Calculated properties

1. unsupported 8-cation-layer (110) slab cleaved from ferroelectric o-HfO2 (Pca21), polar axis ∥ c, uncapped, with in-plane lattice relaxation, areas quoted as cut: one-shot HSE06 on r2SCAN+rVV10 orbitals and geometries (remark: this method missed its lab check; the k-mesh can miss a band edge) ionization energy from the bulk VBM averaged over both surfaces 7.07 eV
2. a free-standing (-111) film of 5 cation layers cut from monoclinic (P21/c) ZrO2, at +1.5% biaxial strain, bare: one-shot HSE06 on r2SCAN+rVV10 orbitals and geometries (remark: this method missed its lab check; the k-mesh can miss a band edge) ionization energy from the bulk VBM averaged over both surfaces 7.78 eV
3. unsupported 6-cation-layer Hf0.5Zr0.5O2 (001) slab cleaved from the monoclinic P21/c phase, Hf planes alternating with Zr planes, no capping or adsorbates: one-shot HSE06 on r2SCAN+rVV10 orbitals and geometries (remark: not checked against measurements; the k-mesh can miss a band edge) depth of the valence band maximum below the higher of the two surface vacuum levels 8.08 eV, ionisation potential referenced to the lower of the two faces' vacuum levels 7.98 eV, χ (face with higher E_vac) 3.00 eV, depth of the conduction band minimum below the lower of the two surface vacuum levels 2.90 eV, calculated band gap Eg (counting any surface states) 5.08 eV